Calculated properties

* dissociation of adsorbed (CH3)2NNH2 into adsorbed CH3N(CH2)NH2 and H on CH2CHCHCH2-precovered Mo(110) (1.8 CH2CHCHCH2 per nm²), slab cell with a surface area of 1.12 nm²: optB88-vdW//rev-vdW-DF2 (remark: the same calculation in rev-vdW-DF2 missed its lab check on clean surfaces' barriers; any barrier to entering the layer is left out) saddle-point energy with respect to the gaseous reactant -1.02 eV
* reaction Ru(PhEt)(chd)* → Ru(cyclo[CH2CHCHCHCHCH])(PhEt)* + H* on Ru(0001) precovered with 10.1 H per nm², 1.59 nm² cell, PhEt: ethylbenzene, chd: 1,3-cyclohexadiene: rev-vdW-DF2 (remark: this method missed its lab check on clean surfaces' barriers; the search may have missed a lower arrangement of the layer; any barrier to entering the layer is left out) saddle-point energy with respect to the gaseous reactant -0.40 eV